[transition-state theory on RPBE with r²SCAN+rVV10's prefactor] a single Ni adatom on Cu(110) under 1.5% of biaxial tension (remark: not checked against measurements; the adatom is metastable, as it's lower once it enters or rearranges the surface): site-to-site jump frequency per path along the easiest direction at 25 °C = 2.3e+07 s⁻¹, site-to-site jump frequency per path along the easiest direction at 100 °C = 2.4e+08 s⁻¹, site-to-site jump frequency per path along the easiest direction at 250 °C = 3.4e+09 s⁻¹, site-to-site jump frequency per path along the easiest direction at 400 °C = 1.5e+10 s⁻¹